Calculated properties

[PBEsol ΔSCF on r²SCAN+rVV10 geometries] adsorbate-free Ru(0001), C atom (in C9H9O3Ru; bonded to 2 H, C and Ru) of the adsorbed product of the step Ru(dmbd)(CO)3 → C9H9O3Ru* + H* (Ru(dmbd)(CO)3 dissociates at a C-H bond of one of the diene's methyls; dmbd = 2,3-dimethylbutadiene), adsorption density 0.99 nm⁻² (remark: not checked against measurements; the product may have lower forms): core-level C 1s binding-energy shift (relative to C bonded to 2 H, C and Ru in gaseous Ru(dmbd)(CO)3, after adding the adsorbate-free surface's work function) = -0.48 eV
[r²SCAN ΔSCF on r²SCAN+rVV10 geometries] (101)-oriented α-cristobalite SiO₂ with a single-silanol surface concentration of 4.9 × 10¹⁴ cm⁻², C atom (in C6H17HfN2O2; bonded to 3 H and N; one of 2 alike) of the adsorbed product of the step O-Hf(NEtMe)3* + H2O2 → O-Hf(NEtMe)2(OOH)* + HNEtMe (earlier: Hf(NEtMe)4 binds at O-H and loses NEtMe as HNEtMe), adsorption density 0.61 nm⁻² (remark: not checked against measurements; the product may have lower forms): C 1s binding energy shift vs. C bound to 3 H and N in gaseous TEMAH = -0.12 eV, C 1s BE shift due to initial-state effects, relative to C coordinated by 3 H and N in gas-phase TEMAH = 0.20 eV, C 1s BE shift due to core-hole screening, relative to C coordinated by 3 H and N in gas-phase TEMAH = -0.32 eV
[PBEsol ΔSCF on r²SCAN+rVV10 geometries] (2×2) phase of fcc-site O on Ir(111) at 1/4 ML coverage, C atom (bonded to 2 H, C and Ga; one of 3 alike) of intact adsorbed GaEt3, adsorption density 0.98 nm⁻² (remark: not checked against measurements; at best metastable, as a reacted form is lower): core-level C 1s binding-energy shift (relative to C bonded to 2 H, C and Ga in gaseous GaEt3, after adding the adsorbate-free surface's work function) = -0.95 eV
[HSE06 ΔSCF on r²SCAN+rVV10 geometries] dimerized Si(100) (2×1) with a monolayer of H, one on each dimer atom, C atom (in C5H9O2; bonded to 3 H and C; one of 2 alike) of reacted acetylacetone (enol) (turned into C5H9O2 (with H from the slab, on Si)), adsorption density 0.85 nm⁻² (remark: not checked against measurements; other products may be lower): ΔBE(C 1s) vs. C bonded to 3 H and C in Hacac(g) (heavy neighbor at 1.50 Å) = -1.72 eV
[r²SCAN ΔSCF on r²SCAN+rVV10 geometries] adsorbate-free Mo(110), C atom (bonded to 3 H and C) of intact adsorbed acetic acid, adsorption density 0.89 nm⁻² (remark: not checked against measurements): chemical shift of the carbon 1s binding energy relative to C with 3 H and one C as neighbours in AcOH vapour after adding the work function of the surface without adsorbate = -1.84 eV, C 1s BE shift due to initial-state effects (reference: C attached to 3 H and one other C in an isolated AcOH molecule, after addition of the work function of the surface without adsorbate) = 0.47 eV, screening contribution to the C 1s binding energy shift with respect to C bound to 3 H and C in gaseous AcOH (adsorbate-free surface work function added) = -2.31 eV
[r²SCAN ΔSCF on r²SCAN+rVV10 geometries] hydroxylated monoclinic HfO2(-111), with 2.3 terminal OH and 2.3 bridging OH per nm², C atom (in C9H21O3Ti; bonded to 3 H and C; one of 6 alike) of the adsorbed product of the step O-H* + Ti(OiPr)4 → O-Ti(OiPr)3* + iPrOH, coverage 0.76 per nm² (remark: not checked against measurements; the product may have lower forms): core-level C 1s binding-energy shift (relative to C bonded to 3 H and C in gaseous Ti(OiPr)4) = -0.42 eV, initial-state part of the C 1s shift (relative to C bonded to 3 H and C in gaseous Ti(OiPr)4) = 0.49 eV, final-state (screening) part of the C 1s shift (relative to C bonded to 3 H and C in gaseous Ti(OiPr)4) = -0.91 eV
[RPBE ΔSCF on r²SCAN+rVV10 geometries] adsorbate-free Rh(111), C atom (in C8H10O2Ru; bonded to 3 C and Ru; one of 2 alike) of the adsorbed product of the step Ru(dmbd)(CO)3 → Ru(dmbd)(CO)2* + CO* (dmbd = 2,3-dimethylbutadiene), adsorption density 1.01 nm⁻² (remark: not checked against measurements; the product may have lower forms; a charge-transfer final state, so the main line may lie higher): core-level C 1s binding-energy shift (relative to C bonded to 3 C and Ru in gaseous Ru(dmbd)(CO)3, after adding the adsorbate-free surface's work function) = -1.49 eV
[r²SCAN ΔSCF on r²SCAN+rVV10 geometries] (0001)-oriented β-Si₃N₄ with surface concentrations of 6.0 × 10¹⁴ NH₂/cm² and 6.0 × 10¹⁴ NH/cm², C atom (bonded to 2 H, O and C; one of 4 alike) of intact adsorbed Hf(OEt)4, adsorption density 0.67 nm⁻² (remark: not checked against measurements): core-level C 1s binding-energy shift (relative to C bonded to 2 H, O and C in gaseous Hf(OEt)4) = -1.46 eV, initial-state part of the C 1s shift (relative to C bonded to 2 H, O and C in gaseous Hf(OEt)4) = -0.47 eV, final-state (screening) part of the C 1s shift (relative to C bonded to 2 H, O and C in gaseous Hf(OEt)4) = -0.99 eV